Simulation summary

GGA-PBEsol gives ordered Sr0.75Ca0.25S (Cmmm) an E_f of -2.21 eV atom⁻¹.

MACE-MPA-0 (machine-learned potential) predicts that CaScZnGa (F-43m) has an E_f of -0.38 eV atom⁻¹.

r²SCAN predicts that MgCd2SbClI2 (Pm) has an E_f of -0.86 eV atom⁻¹.

PBEsol+D3 predicts that BaAlGaO4 (Cc) has an E_f of -2.75 eV atom⁻¹.

GGA-PBEsol gives PbHg4Se5 (I-4m2) an E_f of -0.20 eV atom⁻¹.

MACE-MPA-0 (machine-learned potential) gives MgScGe2 (P4/mmm) an E_f of -0.44 eV atom⁻¹.

r²SCAN+SOC predicts that RhCuAl (P-3m1) has an E_f of -0.60 eV atom⁻¹.

PET-MAD-S 1.6+D3(BJ) (machine-learned potential) gives ordered InAs0.6Sb0.4 (R3m) an E_f of -0.28 eV atom⁻¹.

GGA-PBEsol gives GdAgTe2 (P-42_1m) an E_f of -0.92 eV atom⁻¹.

WC gives Mg2PdO4 (Cmmm) an E_f of -1.87 eV atom⁻¹.

GGA-PBEsol gives TaMoAu2 (Pmmm) an E_f of 0.07 eV atom⁻¹.

HSE predicts that Sn3Pb3C4Ge2 (Cm) has an E_f of 0.96 eV atom⁻¹.

MACE-MPA-0 (machine-learned potential) predicts that LiCuGa2O4 (P-6m2) has an E_f of -1.70 eV atom⁻¹.

BLYP predicts that BiAuTe2 (R-3m) has an E_f of -0.07 eV atom⁻¹.

WC gives Ta2V2CN (P3m1) an E_f of -0.76 eV atom⁻¹.

DFT-LDA gives Cd2ZnSeTeS (Cc) (remark: doubtful: it includes the strain energy of another functional's geometry) an E_f of -0.53 eV atom⁻¹.

HSE predicts that ordered Ba0.25Ca0.75O (Cmmm) has an E_f of -2.78 eV atom⁻¹.

DFT-LDA gives AuCu4Pd (F-43m) an E_f of -0.03 eV atom⁻¹.

PET-OMAD-S (machine-learned potential) predicts that CaSn2S3 (I4/mmm) has an E_f of -1.04 eV atom⁻¹.

HSE predicts that Ba2Fe2Rh2As3P (C2) has an E_f of -0.59 eV atom⁻¹.

HSE06+D3(BJ) gives LiH4WNS4 (I-4) an E_f of -0.63 eV atom⁻¹.

r²SCAN gives SrTe3 (P4/mbm) (remark: doubtful: the cell's symmetry or starting geometry may have kept it from a lower structure) an E_f of -0.92 eV atom⁻¹.

HSE predicts that Y2AgHgGa4Al2 (C222) has an E_f of -0.46 eV atom⁻¹.

PET-OMat-S (machine-learned potential) predicts that ordered Nb0.5Ta0.5Al5 (P312) has an E_f of -0.20 eV atom⁻¹.